Simulation summary

With r2SCAN+rVV10 shifted to the HSE06 gap, we obtain for NaCuZrCl6 (space group P-31c) a refractive index at long wavelengths of 1.91, an electronic permittivity of 3.65, a refractive index at 589 nm of 2.02, a birefringence at long wavelengths of 0.102, a birefringence at 589 nm of 0.187 and an onset of direct absorption at 1 per μm of 2.72 eV.